Computed values

rVV10 run on monoclinic C₆H₄ClNO [No. 4] (remark: doubtful) finished: effective mass of electrons = 2.58 m_0
TM run on orthorhombic SnGeO₃ [No. 63] finished: effective mass of electrons = 0.42 m_0
DFT-r2SCAN run on orthorhombic Mg₂AgBr₅ [No. 63] finished: effective mass of electrons = 0.35 m_0
r²SCAN+SOC run on rhombohedral Lu₃Ga₂Al₂N₇ [No. 160] finished: effective mass of electrons = 0.33 m_0
r²SCAN+D3(BJ) run on monoclinic ZrS₃ [No. 11], +4.5% shear, axes [001] and [010] finished: effective mass of electrons = 0.78 m_0
PBEsol+D3(BJ) run on monoclinic C₅H₅ClIAs [No. 11], pressure: 3 GPa (remark: doubtful) finished: effective mass of electrons = 1.42 m_0
HSE06+D3(BJ) run on triclinic C₁₂H₁₂N₂Te₂ [No. 2], +3% uniaxial deformation along [001] finished: effective mass of electrons = 1.03 m_0
BLYP+D3 run on CsRbAu2SSe [Amm2] finished: effective mass of electrons = 0.40 m_0
HSE06+D3(BJ) run on monoclinic C₄H₄I₂HgN₂ [No. 15] finished: effective mass of electrons = 0.58 m_0
DFT-HSE06 run on tetragonal SrSnO₃, +1.5% (001) biaxial strain finished: effective mass of electrons = 0.28 m_0
DFT-PBEsol run on Hf2ZrTiO8 [Pm], +2% uniaxial strain along [001] finished: effective mass of electrons = 1.30 m_0
HSEsol run on orthorhombic MgCd₃Se₃Te [No. 38], constrained to the MgZn₃Se₃Te lattice (remark: doubtful: a control may not isolate what it is meant to, or may not be quite as described) finished: effective mass of electrons = 0.15 m_0
DFT-PBEsol run on alpha-cristobalite SiO₂ finished: effective mass of electrons = 0.54 m_0; vs measured: SiO2 (amorphous): electron mass = 0.5 m_e (film, tunnelling effective mass, thermally grown thin oxide, Fowler-Nordheim tunnelling)
DFT-r2SCAN run on triclinic Cd₂Zn₄Se₃S₃ [No. 1] finished: effective mass of electrons = 0.14 m_0
DFT-PBEsol run on monoclinic MgCd₃Hg₂Te₆ [No. 5] finished: effective mass of electrons = 0.04 m_0
GLLB-SC run on β-Li₃N [No. 194], +3% shear, axes [112̄0] and [11̄00] finished: effective mass of electrons = 0.43 m_0